Simulation summary

| crystal | symmetry | case | theory | remark | highest phonon wavenumber at q = 0 (without LO–TO splitting) [cm⁻¹] |
|---|---|---|---|---|---|
| La2Pd6In | P-3m1 | - | r²SCAN | without LO-TO splitting | 226 |
| Cu2S5Y2 | #84 | - | PET-OMat-S (machine-learned potential) | without LO-TO splitting | 319 |
| I3F | Cmc21 | - | LDA | without LO-TO splitting | 318 |
| Ag2GeO4Pb | #187 | - | PET-OMat-S (machine-learned potential) | without LO-TO splitting | 709 |
| Se6Sn2V | #162 | - | rVV10 | not the ground state; doubtful; without LO-TO splitting | 212 |
| Co3Ge4RuY2 | #115 | - | PET-OMat-S (machine-learned potential) | without LO-TO splitting | 311 |
| AlGaS2Se | #8 | - | PET-OMat-S (machine-learned potential) | without LO-TO splitting | 413 |
| Mg2Se3Ta | #164 | - | GGA-PBEsol | without LO-TO splitting | 319 |
| C8H6O4 | #2 | - | rVV10 | without LO-TO splitting | 3157 |
| AlFe2Ti | #123 | -2.25% biaxial strain in the (100) plane | r²SCAN | doubtful: the run may have ended in a false, metastable or unconverged electronic or spin state; without LO-TO splitting | 347 |
| Al3Co2 | #139 | - | GGA-PBEsol | without LO-TO splitting | 417 |
| Ba2Pd2Pt2Sb3 | #119 | - | GGA-PBEsol | without LO-TO splitting | 204 |
| BrCl2Rb3 | #164 | - | PET-OMAD-S+D3(BJ) (machine-learned potential) | without LO-TO splitting | 158 |
| IrNi2Sc4Zn | #166 | - | MACE-MPA-0 (machine-learned potential) | without LO-TO splitting | 224 |
| Mo7Ni3 | #12 | - | GGA-PBEsol | without LO-TO splitting | 260 |
| Mn2FeSi | F-43m | - | SevenNet-l3i5 (machine-learned potential) | without LO-TO splitting | 325 |